| Formula | Symmetry | Case | Functional | Remark | Association energy (positive means attraction) for B_Si[-1] + Sn_Ge[0] -> (B_Si-Sn_Ge)[-1] [eV] |
|---|---|---|---|---|---|
| zinc-blende SiGe | F-43m | B on Si's site next to Sn on Ge's site, an ordered alloy | HSE06 | B_Si–Sn_Ge(-1) can rearrange into a lower defect; B_Si(-1) can rearrange into a lower defect; Sn_Ge(0) can rearrange into a lower defect | 0.16 |